Simulation summary

We ran SCAN on trigonal ZrTiMoN$_{3}$ (#149) and found that its theoretical band gap is 0.00 eV.
When MgSnPAs (I212121) is calculated with TASK, the theoretical band gap is 2.08 eV.
We ran DFT-LDA on orthorhombic Rb$_{2}$PtP$_{2}$ (#63) (lattice fixed to that of Cs$_{2}$PtP$_{2}$) and found that its theoretical band gap is 0.54 eV.
We ran GGA-PBEsol on tetragonal K$_{2}$SrSnS$_{4}$ (#121) (under biaxial strain of -3% in the (001) plane) and found that its theoretical band gap is 2.27 eV.
Experiment gives unstrained La2O3 (P-3m1) a band gap of 6.0 eV (indirect, approximate). We ran MS1 on hexagonal lanthanum sesquioxide (ε = +3% along [11-20], all other strain components zero) and found that its theoretical band gap is 4.09 eV.
We ran revPBE0+SOC on rhombohedral Pb$_{3}$Sn$_{2}$S$_{3}$Se$_{2}$ (#160) (at p = 2 GPa) and found that its theoretical band gap is 0.89 eV.
We ran HSE on cubic ordered Mg$_{0.25}$Cd$_{0.75}$Se (#215) (lattice fixed to that of MgCd$_{3}$S$_{4}$) and found that its theoretical band gap is 2.43 eV.
We ran DFT-LDA on cubic Y$_{2}$AgSi (#225) and found that its theoretical band gap is 0.00 eV.
We ran HSE on Ca6SeTe3S2 (C2) and found that its theoretical band gap is 2.42 eV.
When tetragonal Na$_{2}$CdGeSe$_{4}$ (#121) is calculated with PBEsol+D3, the theoretical band gap is 1.34 eV.
In the lab, unstrained In2O3 (Ia-3) shows a band gap of 2.89 eV. When monoclinic diindium trioxide (#12) (uniaxial strain ∥ [100]: +3%) is calculated with PBE0, the theoretical band gap is 2.93 eV.
When trigonal ordered In$_{0.5}$Ga$_{0.5}$Se (#156) (at p = 1.5 GPa) is calculated with PBEsol+D3(BJ), the theoretical band gap is 0.46 eV.
When trigonal Zr$_{2}$S$_{2}$SeTe (#156) is calculated with HSE, the theoretical band gap is 0.00 eV.
We ran GGA-PBEsol on rhombohedral CsNaLiAs (#160) (remark: doubtful: the gap is so narrow that the bands may be crossed or inverted) and found that its theoretical band gap is 0.03 eV.
We ran HSE on SrMnCuP2 (I-4m2) (remark: not the ground state) and found that its theoretical band gap is 0.00 eV.
When cubic Ni$_{2}$ZnGe (#225) is calculated with SOGGA, the theoretical band gap is 0.00 eV.
We ran HSE on cubic WRu$_{2}$Li (#225) (lattice fixed to that of WRu$_{2}$Zn) and found that its theoretical band gap is 0.00 eV.
When trigonal Al$_{3}$N$_{2}$As (#156) (lattice fixed to that of Al$_{3}$N$_{2}$P) is calculated with HSE, the theoretical band gap is 0.00 eV.
We ran HSE on triclinic SrCu$_{2}$SiS$_{3}$Se (#1) (under biaxial strain of -0.8% in the (001) plane) and found that its theoretical band gap is 2.59 eV.
We ran HISS on monoclinic MgCuF$_{4}$ (#14) and found that its theoretical band gap is 6.12 eV.
When cubic TiPtSi (#216) ((001) plane strained biaxially by +1%, remaining dimensions unchanged) is calculated with GGA-PBEsol, the theoretical band gap is 0.85 eV.
We ran N12 on tetragonal TiVSi (#129) (uniaxial strain ∥ [100]: -1%) and found that its theoretical band gap is 0.00 eV.
When monoclinic MgCd$_{2}$Zn$_{4}$O$_{7}$ (#8) is calculated with HSE, the theoretical band gap is 2.22 eV.
We ran HSE06+D3(BJ) on triclinic HfZrTiTeS$_{5}$ (#1) and found that its theoretical band gap is 0.76 eV.